Simulation summary

the aluminum selenide Al$_{3}$Se$_{4}$ in R$\bar{3}$m, No. 166 (on the lattice of In3Se4) was studied in optB88-vdW, where its density of states within about 0.2 eV of the Fermi level equals 0.194 states/eV per atom.
the Hf-Cr-Mn compound Hf$_{2}$CrMn$_{3}$ in R$\bar{3}$m, No. 166 was studied in DFT (r2SCAN) (remark: doubtful), where its magnetic moment equals 0.5 μB/atom.
Ti3Co2Cu in P4/mmm (+0.75% shear strain between [001] and [100]) was studied in HSEsol, where its theoretical band gap equals 0.0 eV.
Ti2VTe4 in P-1 was studied in DFT (PBEsol), where its theoretical band gap equals 0.0 eV.
Within DFT (LDA), cubic perovskite AlLaO$_{3}$ (-1% biaxial strain in the (001) plane) is found to have an energy relative to the unstrained cell of 3.151 meV/atom and a mean in-plane stress, positive in tension of -4.566 GPa.
the magnesium lead sulfide Mg$_{2}$PbS$_{3}$ in P$\bar{3}$m1, No. 164 was studied in hybrid DFT (HSE06) (remark: doubtful: it includes the strain energy of another functional's geometry), where its formation energy equals -1.2 eV/atom.
SnGe2SiO8 in Cmmm (+1.6% uniaxial strain along [010], other dimensions held) was studied in DFT (PBEsol), where its electron effective mass equals 0.24 m_e.
SrS in Pm-3m was studied in hybrid DFT (HSE06), where its electron effective mass equals 0.36 m_e.